Calculated properties

PBEsol on HSE06 geometries run on monoclinic HfO2 [P21/c, No. 14], silicon–niobium complex (SiHf–NbHf), charge -1, spin 1, about C1 symmetry, nucleus: Hf with 7 O at 2.05 to 2.27 Å, 3.46 Å from the atom with the most spin (remark: hardly checked against measurements for such a metal; the isotropic part lacks core polarization) finished: ¹⁷⁷Hf Fermi contact hyperfine interaction = 5.81 MHz, axial part (A∥ − A_iso)/2 of the ¹⁷⁷Hf hyperfine tensor = -0.14 MHz
rev-vdW-DF2//r2SCAN+rVV10 run on hydroxylated α-Al2O3(0001), with 5.1 terminal OH and 5.1 bridging OH per nm², etch step *Al + *OH + HBr(g) → *Al-Br + H2O(g) (HBr turning OH into H2O), 1.37 nm² cell (remark: not checked against measurements; a barrierless path may exist; a higher saddle may lie on the way; other bonds change too; the saddle covers only a later part of the step) finished: kinetic barrier from the starting point of the reaction pathway = 0.08 eV, TS energy relative to isolated reactants = -0.82 eV
PBEsol on r2SCAN+rVV10 geometries run on a free-standing (011) film of 8 cation layers cut from polar orthorhombic (Pca21) ZrO2, polar axis c, with 3 × (O added as a peroxide) on each face per 38 Å² cell (remark: not checked against measurements) finished: E_vac(P+ face) − E_vac(P− face) = -0.95 eV
binary-encounter-Bethe (BEB) theory on G0W0 levels//ωB97X-D3(BJ) run on gaseous SiCl2(thf), name: dichloro(tetrahydrofuran)silicon (remark: not checked against measurements) finished: electron energy at the peak of the ionisation cross section = 70 eV
HSE06 on r2SCAN+rVV10 geometries run on 2H-WSe2 (P63/mmc) with Sb on 2.08% of the Se sites (6.7×10²⁰ cm⁻³), bulk layered crystal, periodic array of neutral dopants, at the undoped r2SCAN+rVV10 lattice, no spin-orbit coupling (remark: not checked against measurements) finished: v_doped/v_undoped (band velocity at the Fermi surface, supercell folding corrected) = 0.92, unfolded spectral weight at the Fermi level = 76 %, Sb character of the band at the Fermi surface = 7.2 %, projected weight of the undoped band on the atom to be replaced, at the Fermi surface = 0.5 %
HSE06-D3(BJ)//r2SCAN+rVV10 run on β-Si3N4(0001) (F: 6.0 nm⁻², NH: 6.0 nm⁻²), etch step (*N)2SiF2 + H(g) → (*N)SiF2• + *NH (H• breaking the Si-N back bond, from the N side; once the site has reacted with 1 HF; the site also has a dative bond to *NH2), in-plane cell area of 1.50 nm² (remark: one edge is a state of the slab's back) finished: calculated E_g of the thin slab before reaction, surface states included = 5.01 eV, HOMO level of the slab before the etch step (E_vac = 0) = -7.13 eV, LUMO level of the slab before the etch step (E_vac = 0) = -2.12 eV
RPBE on r2SCAN geometries run on P substituting for W in amorphous W36Si14N50, arithmetic mean over sites (remark: not checked against measurements; a learned potential made the glass; the glass settled further at some sites) finished: E_f of the substitutional defect relative to bulk P and bulk W = 0.54 eV
optB86b-vdW on r2SCAN geometries run on NiSi2 [Fm-3m, No. 225], vacancy-mediated migration of aluminum, at a Si lattice site with a paired Si vacancy, rich limits bounded by the pure elements or by spontaneously forming vacancies, no competing compounds included (remark: the same calculation in r2SCAN missed its lab check; an upper bound; diffusion in real samples may be far faster) finished: diffusion activation energy at the equilibrium vacancy concentration under Ni-rich conditions = 1.36 eV, diffusion activation energy at the equilibrium vacancy concentration under Si-rich conditions = 1.85 eV
rev-vdW-DF2 run on Zn(C2H5)2 on Ru(0001) + 3.1 Me-amd/nm² precoverage, 1.59 nm² cell, Me-amd: N,N'-dimethylacetamidinate finished: net Bader charge of the adsorbate = -0.26 e, work-function difference between the surface with and without the adsorbate = 0.27 eV, highest harmonic vibrational frequency of the adsorbate = 3018 cm⁻¹
HSE06 ΔSCF on r2SCAN+rVV10 geometries run on clean AlN(10-10), Si atom (bonded to 3 Cl and Si; one of 2 alike) of intact adsorbed Si2Cl6, adsorbate coverage of 1.08 per nm² (remark: not checked against measurements; at best metastable, as a reacted form is lower; less sure, as electrons probably drifted into a level that the hole pulls down) finished: Si 2p3/2 core-level shift (CLS) from the line of Si with bonds to 3 Cl and to Si in gas-phase Si2Cl6 = -0.34 eV
r2SCAN-D4//ωB97X-D3(BJ) run on gas-phase dissociation Zr(vinyl)(NMe2)3 → Zr(NMe2)3 + C2H3 (remark: not checked against measurements) finished: BDE at 0 K = 3.31 eV
HSE06 on r2SCAN geometries run on extra Ti atom in porous OSG (SiCOH) with CH3:Si = 2:3, +1 charge state, Fermi level at the middle of the gap, averaged over supercells using the most stable site in each (remark: not checked against measurements; the glass is a bond-switching model) finished: E_sol vs. isolated Ti atom = -3.14 eV
r2SCAN+rVV10 on r2SCAN geometries run on extra silver atom in a borosilicate glass with four B to 15 Si atoms, in the 0 charge state, mean over the most stable site of each cell (remark: not checked against measurements; the glass is a bond-switching model) finished: formation energy in the Ag-rich limit (bulk Ag reference) = 2.64 eV, E_sol vs. isolated Ag atom = -0.53 eV
RPBE at r2SCAN's lattice run on GaN, vacancy–aluminum complex (VGa–AlGa), charge -1, C1 symmetry, local vibrational mode: the 2nd highest of 5, in a phonon gap (remark: its lab check passed, but had no case like this) finished: harmonic vibrational wavenumber = 437 cm⁻¹
LAK on r2SCAN geometries run on amorphous In-Ga oxide (In:Ga = 1:2), O atom (bonded to 1 In and 2 Ga; 3.63 Å from the defect) at interstitial H (charge +1; as a hydroxyl; nearest metals Ga at 2.5 Å, Ga at 2.7 Å, Ga at 2.7 Å, In at 2.7 Å and Ga at 3.3 Å) (remark: such values missed their lab check; a learned potential made the glass) finished: ¹⁷O quadrupole coupling C_Q (eQV_zz/h) = 3.95 MHz
HSE06 run on ordered Hf0.5Zr0.5O2 [Pc, No. 7], aluminum substituting for zirconium (AlZr), total magnetic moment 2 μB for q = +1 and 1 μB for q = 0 (remark: the same atoms are lower as another defect; from an extrapolated curve; such values missed their lab check) finished: reorganisation energy λ for q = +1, starting at the q = 0 equilibrium geometry = 1.06 eV, electron–phonon coupling strength (Huang–Rhys factor) in charge state +1, from the geometry of charge state 0 = 32
DD-PBE0 on HSE06 geometries run on diamond cubic Si [Fd-3m], interstitial Re, charge 0, spin 1/2, about D2 symmetry, nucleus: Si with 4 Si at 2.35 to 2.39 Å and 1 Re at 2.72 Å, 2.72 Å from the atom with the most spin, mean of 2 alike, the higher in axial coupling's size of 2 such (remark: rough, as it's sensitive to the k-mesh; the isotropic part lacks core polarization) finished: ²⁹Si isotropic hyperfine coupling constant = 14.0 MHz, axial component b of the ²⁹Si hyperfine tensor (A∥ = a + 2b) = -0.49 MHz
transition-state theory on r2SCAN+rVV10 run on single Cl adatom supported on a MoTe2 monolayer sheet (remark: this method missed its lab check on barriers) finished: adatom hop rate per path along the easy diffusion direction at 25 °C = 2e+10 s⁻¹, adatom hop rate per path along the easy diffusion direction at 100 °C = 5.1e+10 s⁻¹
r2SCAN+rVV10 on r2SCAN geometries run on interstitial La in amorphous WO3, +3 charge state, Fermi level at the middle of the gap, averaged over supercells using the most stable site in each (remark: not checked against measurements; a learned potential made the glass; the glass settled further in some cells) finished: formation energy in the La-rich limit (bulk La reference) = -11.42 eV, E_sol vs. isolated La atom = -15.63 eV
TASK on r2SCAN geometries run on wurtzite CdS (P6₃mc) in which 2.78% of the Cd sites hold Al, a dopant density of 5.5×10²⁰ cm⁻³, without spin-orbit coupling, r2SCAN+rVV10 cell size and shape kept as before doping, periodically spaced neutral dopants (remark: the same calculation in HSE06 missed its lab check) finished: calculated ΔE_g (undoped host, same electron density, jellium background) = -0.049 eV, upward shift of the absorption onset energy (pristine host, same electron density, uniform neutralising background) = 0.926 eV, m*_opt (undoped host + jellium, same electron concentration) = 0.394 m0, unscreened free-carrier plasma energy of the undoped crystal with as many electrons and a uniform neutralising background = 1.39 eV
rev-vdW-DF2 run on the reaction Co(CO)3(NO)* → Co(CO)3* + NO* on Co/Si-terminated CoSi(100) precovered with 20.5 Co per nm², 1.17 nm² cell finished: r(Co···N) of the scissile bond in the transition structure = 2.13 angstrom, ν‡ (magnitude of the imaginary frequency, fixed slab) = 233 cm⁻¹, net Bader charge of the adsorbate at the transition state = -1.58 e, ZPE correction to the forward barrier = -0.03 eV
RPBE run on single Nb adatom at an A step (with a square microfacet) of Pd(111) (remark: the same calculation in r2SCAN+rVV10 missed its lab check on barriers; the adatom is metastable, as it's lower once it enters or rearranges the surface; the program warned about an electronic state; the slab's magnetism may be an artefact) finished: terrace migration energy for hopping, upper terrace = 0.103 eV, ledge diffusion barrier, hopping at the foot of the step = 0.762 eV, step-edge (Ehrlich–Schwoebel) barrier for interlayer hopping, descent saddle minus terrace saddle = 1.457 eV, downhill exchange barrier at the step, from the upper edge = 0.281 eV, Ehrlich–Schwoebel barrier for exchange (step-descent saddle energy minus terrace saddle energy) = 0.178 eV
RPBE run on Ag [Fm-3m], in shear on (110) along [001], other stresses relaxed (remark: not checked against measurements; in r2SCAN an instability sets in before the peak) finished: engineering shear strain γ_m corresponding to the stress maximum = 24.5 %
DD-PBE0 on HSE06 geometries run on h-BN, beryllium substituting for boron (BeB), at the measured lattice, charge 0, spin 1/2, about C2v symmetry, nucleus: B with 3 N at 1.41 to 1.47 Å, 3.95 Å from the atom with the most spin, mean of 2 alike finished: ¹¹B isotropic HFCC = -4.10 MHz, b(¹¹B) (A∥ = a + 2b) = -0.75 MHz, e²qQ/h for ¹¹B = 3.72 MHz, ∫(ρ↑ − ρ↓) dV over the atom's Voronoi cell = -0.006 electrons
HSE06 ΔSCF run on amorphous Al2O3 film on amorphous InGaZnO4, O atom (bonded to 1 H at 0.98 Å, 1 Ga at 1.92 Å and 2 In at 2.23 to 2.47 Å; bonded to the added H; 5.8 Å into the amorphous InGaZnO4 from the interface) at C on O's site with added H (charge +7; 4.6 Å into the amorphous InGaZnO4 from the interface) in a stack (remark: atoms' shifts narrowly missed their lab check; one small model of the interface; includes a wider rearrangement of the stack; an unsure alignment; atoms move off their sites) finished: O 1s chemical shift from the average binding energy in the bulk-like region of the amorphous InGaZnO4 in the absence of the defect = 2.59 eV
PBE0-D3(BJ)/SMD//B3LYP-D4 with no outer waters and a literature proton hydration energy run on acid ionization of [Ga(C10H13N2O8)(H2O)] to [Ga(C10H12N2O8)]⁻ and H⁺ with loss of H2O in aqueous solution, ligand, in any protonation state: ethylenediaminetetraacetate (remark: the same calculation in ωB97M-V/SMD missed its lab check; the method's mean absolute error on like measurements is 4.1 log units) finished: pKa value at 25 °C = -2.2
LAK on r2SCAN geometries run on amorphous In-Ga oxide (In:Ga = 3:1), In atom (bonded to 6 O; 3.43 Å from the defect) at an O vacancy holding one H (charge +1; as H on metal; the missing O was bonded to 3 In and 1 Ga; nearest metals Ga at 1.8 Å, In at 2.2 Å, In at 2.3 Å, In at 2.8 Å and Ga at 3.4 Å) (remark: such values missed their lab check, which had only other elements; a learned potential made the glass; the sign means little, as η is near 1) finished: ¹¹⁵In C_Q = -186 MHz
HSE06 on r2SCAN geometries run on a-In–Ga–Zn–O with cation ratio In:Ga:Zn = 3:2:1, Ga atom (bonded to 4 O; 3.84 Å from the defect) at an O vacancy (charge +2; the missing O was bonded to 1 In, 1 Ga and 2 Zn; nearest metals In at 2.2 Å, Zn at 2.3 Å, Ga at 2.5 Å, Zn at 2.6 Å and In at 3.6 Å) (remark: such values missed their lab check; a learned potential made the glass; includes a lasting rearrangement of the glass) finished: C_Q (e²qQ/h) of ⁷¹Ga = 17.3 MHz
PBEsol ΔSCF on r2SCAN+rVV10 geometries run on bare bixbyite In2O3(111), I atom (in H2ISi; bonded to Si) of reacted SiH2I2 (split into H2ISi (on O) and I (on In)), coverage 0.56 per nm² (remark: its lab check passed, but had no case like this; other products may be lower) finished: I 3d5/2 binding energy (referenced to the vacuum level of the adsorbate-free surface, calibrated to one measured line) = 626.11 eV
ωB97X-D3(BJ) run on the product complex of the gas-phase reaction Hf(CH3O)(MeCp)2(CH3) + HOSiH2OSiH2OH → Hf(OSiH2OSiH2OH)(CH3O)(MeCp)(CH3) + MeCpH, singlet; path: direct proton transfer from the second OH; second reactant: a molecular model of a pair of neighbouring silanols; surface modeled: silica; MeCpH: 1-methylcyclopentadiene finished: length of the Hf–C bond that is cleaved in the reaction = 4.12 angstrom, hafnium-carbon bond order from Mayer analysis for the bond that the reaction breaks = 0.00, H-O distance (shorter bond that the reaction breaks) = 3.20 Å, H-O Mayer bond order (shorter bond that the reaction breaks) = 0.00, H-O distance (longer bond that the reaction breaks) = 3.56 Å, H-O Mayer bond order (longer bond that the reaction breaks) = 0.00
ωB97M-V/SMD//B3LYP-D4 with no outer waters run on aqueous [Hf(C6H4NO2)(OH)5]²⁻, pentagonal bipyramidal, singlet, ligand bound by 1 carboxyl O and 1 ring N; ligand, in any protonation state: picolinate finished: Wiberg index of the hafnium–carboxyl oxygen bond = 0.33, Hf–N(ring) WBI = 0.26, Hf–OH Wiberg bond index (min) = 0.61, max. WBI(Hf–OH) = 0.65
ωB97M-V//ωB97X-D3(BJ) (ωB97X-V for some structures) run on reaction of WHBr4 with H2 to form WH2Br3 and HBr in the gas phase (remark: this method missed its lab check on activation energies; strong spin-orbit coupling is left out) finished: enthalpy of activation at 298 K (doublet pathway, from separated reactants) = 83.6 kJ/mol